Compound & Symmetry & Case & Theory & Remark & Result \\
\hline
homogeneous gas reaction Ti(CH$_3$)Cl$_3$ + CH$_3$ → Ti(CH$_2$)Cl$_3$ + CH$_4$ (abstraction route) & - & - & CCSD(T)//ωB97X-D3(BJ) & the same calculation in ωB97M-V missed its lab check on transition metals' reaction enthalpies & Δ$_r$H(298 K) -21.1 kJ mol⁻¹ \\
monoclinic gallium sesquioxide & - & titanium-hydrogen pair (Ti$_{Ga}$–H$_{i}$), charge +1, spin 1/2, on the Ga site with 6 O at a mean 2.00 Å, about C1 symmetry, nucleus: Ti with 6 O at 1.95 to 2.21 Å, part of the defect and with the most spin & PBEsol on HSE06 geometries & - & spin density integrated over the atom's Voronoi cell 0.768 electrons \\
gaseous BF(NH2)2 & - & name: diaminofluoroborane & G0W0@ωB97X-D3(BJ)//ωB97X-D3(BJ) & - & ionization energy of occupied level 7, counted from the highest, degenerate levels grouped 17.8 eV; ionization energy of occupied level 8, counted from the highest, degenerate levels grouped 18.8 eV \\
near-interface O vacancy in HfSiO$_4$/Si(001) & - & 0.7 Å into the amorphous HfSiO4 from interface 2, the lower (001) face of Si against HfSiO4, total charge +1, reaction: H in the O vacancy → the vacancy + H on a nearby anion & r²SCAN & one path at one site in one model; not checked against measurements & forward reaction barrier 1.95 eV; activation energy of the reverse reaction 0.94 eV; ΔE = E$_{final}$ − E$_{initial}$ 1.01 eV \\
reaction Rh(EtCp)(cod)* + O* → Rh(cyclo[C(CHCH3)CHCHCHCH])(cod)* + OH* on Rh(100) & - & cod: 1,5-cyclooctadiene & harmonic transition-state theory on optB88-vdW//rev-vdW-DF2 & the same calculation in rev-vdW-DF2 missed its lab check on barriers; an adsorbed state has a lower form, perhaps behind a barrier & log10(k$_f$/s⁻¹) at 200 °C, per site at unit coverages 4.1; log10(k$_f$/s⁻¹) at 300 °C, per site at unit coverages 5.5; log10(k$_f$/s⁻¹) at 400 °C, per site at unit coverages 6.4 \\
cobalt disilicide & Fm$\bar{3}$m, #225 & aluminum atoms randomly occupying silicon lattice sites, 4% of Si sites, equivalent to 2.9 per 100 total lattice sites, no thermal vibrations, isotropic average & LDA + Kubo-Greenwood on PBEsol geometries & the extrapolation to zero broadening is over 20% unsure & residual (zero-temperature) resistivity 3.8 μΩ·cm; residual resistivity per unit defect concentration 1.3 μΩ cm per % of sites \\
otherwise clean Ge(001)-2×1 & - & reaction CH2* → CH* + H* (decomposition of an adsorbed fragment; the group's H moves to a surface Ge atom that is two bonds from its site) bridging the two atoms of one dimer (Ge and Ge), 2.56 nm² cell & RPBE//r2SCAN+rVV10 & r2SCAN+rVV10 missed its lab check on barriers; other bonds change too; the surface rearranged as it relaxed & E$_{act}$, measured from the start of the reaction coordinate 2.49 eV; reverse reaction barrier 0.74 eV \\
aqueous cleavage of the Si-O bond of Si(OH)2F-OH by HF2⁻ with NH4⁺ & - & 3 more waters included explicitly, 1 mol dm⁻³ etchant with its components already associated, proceeds associatively & ωB97M-V/SMD//B3LYP-D4 & this method missed its lab check; in ωB97M-V/SMD it lies below a neighboring minimum, so is no barrier from that side & ΔG(separated reactants → TS2) at 25 °C (H transfer) 17.4 kJ mol⁻¹ \\
gas-phase dissociative electron attachment e⁻ + AlCl2(OSiMe3) → AlCl2 + OSiMe3⁻ & - & - & CCSD(T)//ωB97X-D3(BJ) & not checked against measurements & thermochemical threshold at 0 K 2.79 eV \\
one additional Ar atom incorporated in an amorphous TiN matrix & - & in one cell, at the highest saddle of the easiest endless path, with nearby atoms N 2.36, N 2.37, Ti 2.37, Ti 2.39, Ti 2.48, N 2.55, N 2.60, Ti 2.72 Å away, without zero-point energy & PBEsol on rescaled r2SCAN geometries & not checked against measurements; the glass itself settled at a site, which makes this unsure; a most stable site has a host atom moved to another place, and a lower one may have been missed; for H in metallic glasses such barriers are mostly above the measured ones; a learned potential made the glass & activation barrier for diffusion 5.07 eV \\
copper dialuminide & I4/mcm, #140 & zinc atoms randomly occupying aluminum lattice sites, 9% of Al sites, equivalent to 6.2 per 100 total lattice sites & GGA-PBEsol & - & mass per unit volume 4.80 g/cc; relative volume difference from the pristine crystal with the same number of sites (uncertain by 0.5 percentage points or more) -0.7 % \\
interstitial O near SiO$_2$-covered polar faces of Al$_{0.25}$Ga$_{0.75}$N & - & 5.1 Å into the Al0.25Ga0.75N from interface 2, the N face, (000-1), of Al0.25Ga0.75N against SiO2, bonded to 2 Al + 2 Ga at charge +2, bonded to 3 Al at charge -2 & r²SCAN & one site in one model; a metastable level in HSE06; the same calculation in HSE06 missed its lab check & 0/-1 CTL relative to the Al$_{0.25}$Ga$_{0.75}$N VBM 2.49 eV \\
β-Si3N4(0001) with 6.0 F and 6.0 NH per nm² & - & etch step (*N)2(*NH)SiF + HF(g) + HF(g) → (*N)(*NH)SiF2 + *NH + HF(g) (HF breaking the Si-N back bond (to *N), with a second HF as the proton's relay), 1.50 nm² cell & r2SCAN+rVV10 & one edge is a state of the slab's back; the product has a lower form & slab HOMO energy vs. vacuum after reaction, with any gas-phase product removed -6.26 eV; E$_{LUMO}$ of the reacted slab (E$_{vac}$ = 0, any gas product removed) -1.64 eV \\
gaseous CoS2 & - & name: cobalt disulfide & binary-encounter-Bethe (BEB) theory on Hartree-Fock orbitals with an ωB97M-V threshold & not checked against measurements; a ground state's spin is unsure & total ionisation cross section σ$_{ion}$ for 10 eV electrons 0.0874 Å²; total ionisation cross section σ$_{ion}$ for 12 eV electrons 0.778 Å² \\
wurtzite aluminium nitride & - & carbon-hafnium pair (C$_{N}$–Hf$_{Al}$), lowest-energy structure taken separately for each charge & DD-r2SCAN & not checked against measurements & minimum eigenvalue of the elastic dipole tensor P(q = +1), electron chemical potential at the VBM (positive for a defect that expands the host) 13.2 eV; middle eigenvalue of the elastic dipole tensor, charge state +1, E$_F$ at the valence band maximum (positive for lattice expansion) 16.0 eV; maximum principal elastic dipole, charge +1, E$_F$ − E$_{VBM}$ = 0 (positive for expansion) 16.0 eV \\
amorphous oxide with a metal composition of In:Ga:Zn = 3:1:1 & - & In atom (neighbours O at 2.09, 2.09, 2.10, 2.16 and 2.21 Å; nearest metal Zn at 3.09 Å; 4.26 Å from the defect) at an O vacancy with one H 3.0 Å away (charge 0; as H on metal; the missing O was bonded to 2 In, 1 Ga and 1 Zn; the metals nearest to the vacant site are In at 2.0 Å, In at 2.1 Å, In at 2.5 Å, Zn at 2.6 Å and Ga at 3.2 Å) & r²SCAN & a learned potential made the glass; this form is never the stable one in HSE06 & s-orbital spin population in the atom's PAW sphere 0.001 electrons; l = 1 projected spin population in the atom's PAW augmentation sphere 0.001 electrons; local d spin magnetization in the PAW sphere 0.001 electrons \\
individual Ir adatom on a bare ($\bar{1}$11)-oriented monoclinic ZrO$_2$ substrate & - & without surface reaction & GGA-PBEsol & the same calculation in r2SCAN+rVV10 missed its lab check; rests on an intact structure that is metastable against reacting with the surface & adsorption energy relative to the isolated gas-phase atom (positive = exothermic) 3.80 eV \\
layered hexagonal (held flat) GaN with Li on 8.33% of the cation sites and Hf on 16.7% of the cation sites & - & stress-free, one quasi-random Ga36Hf8Li4N48 cell & r²SCAN & not checked against measurements & a lattice parameter 3.399 Å; cell parameter c 4.637 Å \\
wurtzite gallium mononitride & - & nitrogen-nitrogen pair (N$_{i}$–N$_{i}$), defect charge 0, C1 point symmetry & PBEsol at r2SCAN's lattice & - & minimum N-N bond distance at the defect site 1.244 Å \\
CH$_3$CH$_2$OH* → CH$_2$CH$_2$OH* + H* step on the (0001) facet of Ru precovered with 0.6 p-cymene per nm² & - & 1.59 nm² cell, cymene: p-cymene & rev-vdW-DF2 & not checked against measurements & ΔE$_{rxn}$ (species adsorbed separately) -0.11 eV \\
amorphous Si4O5N2 & - & reaction Si-O + H2 → Si-H + H-O of one molecule with one Si-O bond, at one 1.65 Å bond picked as typical, with the attacked Si bonded to 2 O and 2 N, and the leaving O to 2 Si at an angle of 139° to the bond & rev-vdW-DF2 on r2SCAN+rVV10 geometries & not checked against measurements; a learned potential made the glass & pre-reaction complex (PRC) formation energy from the free gas molecule and the empty glass host 0.18 eV \\
WC & P-6m2 & Be migration by the vacancy mechanism, on C's site, paired with a vacancy of C & RPBE on r2SCAN geometries & not checked against measurements & solute–vacancy binding enthalpy at 0 K (positive when the pair is bound) 0.34 eV \\
bare m-HfO$_2$(001) surface & - & surface Hf atom (bonded to 6 O; 0.8 Å below the adsorbate-free surface's top heavy atom) beside intact adsorbed B2H6, coverage = 0.95/nm2 & HSE06 ΔSCF on r2SCAN+rVV10 geometries & its lab check passed, but had no case like this; the surface is metastable, as it has a lower form; its calibration, in a metal, may not carry over; at best metastable, as a reacted form is lower; a bond of the surface opens; less sure for a transition metal in a compound & binding energy E$_b$ of the hafnium 4f7/2 level with respect to the vacuum level of the surface without adsorbates (calibrated to one measured line) 21.92 eV \\
non-crystalline In-Ga oxide of metal composition In:Ga = 2:1 & - & O atom (of a hydroxyl; neighbours In at 2.19 Å (which has 6 O), In at 2.23 Å (6 O), In at 2.40 Å (5 O); H at 0.980 Å; 0.98 Å from the defect) at interstitial H (charge +1; as a hydroxyl; nearest metals In at 2.6 Å, In at 2.6 Å, In at 2.9 Å, In at 3.2 Å and Ga at 3.4 Å) & r2SCAN with half a core hole & such values missed their lab check; a learned potential made the glass & O K-edge absorption onset shift relative to the same atom without the defect 1.88 eV; O K-edge NEXAFS centroid shift referenced to the same atom without the defect 0.89 eV \\